With r2SCAN+rVV10, we obtain for an AgMg(110)/baddeleyite-structured HfO2(−111) stack (remark: this method failed a lab check: a work of adhesion's change between two substrates) a work of separation of 0.920 J/m², a work of adhesion (at most twice the metal's surface energy) of 0.915 J/m² and a contact angle of 99.2 degrees.

Calculations on C2221 Y3TaO7(100) on F-43m InP(110) with r2SCAN+rVV10 yield a work of separation of 0.954 J/m², a shortest distance across of 2.18 Å and an interface dipole of -1.92 eV.

With r2SCAN+rVV10, we obtain for α-CdP2(100) with a rhombohedral Sr2NBr(10-14) overlayer a work of separation of 0.715 J/m², a shortest distance across of 2.15 Å and an interface dipole of -1.56 eV.

Calculations on tetragonal V5Si3(101) with a hexagonal SrPd5(0001) overlayer, fit 2 with r2SCAN+rVV10 yield a work of separation of 4.47 J/m², a shortest distance across of 2.38 Å and a contact potential of 1.27 eV.

With r2SCAN+rVV10, we obtain for a Ni(001)/TiN(110) stack a work of separation of 3.91 J/m², a work of adhesion (at most twice the metal's surface energy) of 3.91 J/m², a contact angle of 70.1 degrees and a spacing of 1.95 Å.

Calculations on a Pb(111)/TiO2-terminated BaTiO3(001) stack with r2SCAN+rVV10 (remark: this method failed a lab check: a work of adhesion's change between two substrates) yield a work of separation of 0.630 J/m², a work of adhesion (at most twice the metal's surface energy) of 0.626 J/m² and a contact angle of 69.8 degrees.

With r2SCAN+rVV10, we obtain for tetragonal AgInSe2(101) with an α-BiTaO4(010) overlayer a work of separation of 0.413 J/m², a shortest distance across of 2.24 Å and an interface dipole of -1.28 eV.

Calculations on cubic SiGe(110) with a hcp Er(10-10) overlayer with r2SCAN+rVV10 (remark: this method failed a lab check: work of separation) yield a work of separation of 3.04 J/m².